Simulation summary

1. Gd2CN2O2 (P-3m1), +1.5% biaxial strain in the (0001) plane, other dimensions held: MS1 (remark: doubtful) conduction-band effective mass 4.79 m_e
2. Cr1 Cs1 O6 S1 (P312): PBEsol (remark: doubtful: the gap is so narrow that the bands may be inverted) conduction-band effective mass 2.14 m_e
3. 2H-BaNiO3 (P63/mmc), -2% biaxial strain in the (11-20) plane: PBEsol (remark: doubtful: the result may have an error that comes from the set-up or the analysis) conduction-band effective mass 1.22 m_e
4. Ag2 Ge1 O4 Pb1 (I222), external pressure of 8 GPa: vdW-DF-C09 conduction-band effective mass 0.70 m_e
5. Br1 Hg1 (I4/mmm), in the unit cell of HgCl: HSEsol conduction-band effective mass 0.28 m_e
6. stannite Cu2CdSiTe4 (I-42m): PBEsol (remark: doubtful) conduction-band effective mass 0.05 m_e
7. Sr2Al2O5 (Immm): PBEsol conduction-band effective mass 0.48 m_e
8. Ni1 Pt1 Si2 Ti2 (R3m): BLYP conduction-band effective mass 3.31 m_e
9. B4 C1 Cl6 O1 (R3m), external pressure of 1 GPa: r2SCAN+D3(BJ) (remark: doubtful) conduction-band effective mass 1.93 m_e
10. Al1 N1 O8 Sc4 Si1 (P2_1/c): r2SCAN (remark: doubtful) conduction-band effective mass 6.00 m_e
11. Cs1 O3 Rb1 Sn2 (R-3m), shear strain of +3.6% between the [1-100] and [0001] directions: HSE06 conduction-band effective mass 0.34 m_e
12. LaAlP2O6 (R-3m), at 10 GPa: r2SCAN+D4 (remark: doubtful) conduction-band effective mass 3.63 m_e